Task: estimate the PBEsol with a finer k-mesh on r2SCAN+rVV10 geometries result for a short-circuited LaNiO3(001)/Hf0.5Zr0.5O2(001)/LaNiO3(001) capacitor with a polar Pca2_1 film and NiO2-terminated electrodes (8 cation planes thick, ordered alloy, cubic perovskite LaNiO3 strained to fit the film, abrupt single-domain model, polarization counted from cubic fluorite) (remark: the same calculation in HSE06 missed its lab check; the electrode is strained by up to 6.2%; an electrode reconstructed; a band edge is near the Fermi level in r2SCAN+rVV10, so carriers may spill into the film).
Answer: hole barrier (interface that the polarization points away from) 0.15 eV and hole barrier (interface that the polarization points toward) 0.16 eV

Q: What does HSE06 band edges on the r2SCAN+rVV10 line-up give for a shorted capacitor of polar (Pca21) Hf0.5Zr0.5O2 (001) between Pt(110) electrodes (8 cation planes thick, ordered alloy, fcc Pt strained to fit the film, abrupt single-domain model, polarization counted from cubic fluorite) (remark: this method missed its lab check; the electrode is strained by up to 5.7%; an electrode reconstructed)?
A: The hole barrier (interface that the polarization points toward) is 2.04 eV.